Simulation summary

* cubic CdRh2Zn intermetallic (Fm-3m): mBEEF volume 15 Å^3/atom
* tetragonal LaCoGe (lanthanum cobalt germanide) (P4/nmm): hybrid DFT (HSE06) near-Fermi-level density of states (DOS, window half-width ≈ 0.4 eV) 0.286 states/eV per atom, spin polarisation near the Fermi level -3.72 %, maximum atom-resolved spin moment 1.952 μ_B
* CaWO4 (I41/a), +1.5% uniaxial strain along [001]: OFR2 strain-induced change in total energy 0.801 meV atom⁻¹, uniaxial stress (tension positive) 1.610 GPa
* rhombohedral Ti3Se (titanium selenide) (R-3c): DFT (r2SCAN) near-Fermi-level density of states (DOS, window half-width ≈ 0.2 eV) 1.221 states/eV per atom
* Ta6Nb (R-3): DFT (r2SCAN) lattice parameter a 12.36 angstrom, unit cell dimension c 2.864 angstrom, theoretical density 15.50 g/cm³, ⟨d_NN⟩ 2.847 angstrom
* KAgF2 (R-3m): DFT (PBEsol) volume 21 Å^3/atom
* GeSi3 (R3m), -0.8% biaxial strain in the (0001) plane: hybrid DFT (HSE06) computed lowest direct bandgap 1.984 eV
* rhombohedral HfNbP2 (hafnium niobium phosphide) (R3m): DFT (PBEsol) (remark: without LO-TO splitting) highest optical phonon frequency at Γ 405 1/cm
* trigonal Ga4B2As3Sb3 (P3m1), (0001) in-plane biaxial strain of +1%: hybrid DFT (HSE06) strain-induced change in total energy 1.998 meV atom⁻¹, mean biaxial stress (tension positive) 1.384 GPa
* rhombohedral LiInGe2O6 (R3): r2SCAN+rVV10 computed lowest direct bandgap 2.778 eV
* tetragonal BaTiN2 (barium titanium nitride) (P4/nmm): DFT (r2SCAN) heat of formation -1.6 eV atom⁻¹
* GeSi6C (R3m), +2.4% uniaxial strain along [1-100]: AM05 near-Fermi-level density of states (DOS, window half-width ≈ 0.2 eV) 0.048 states/eV per atom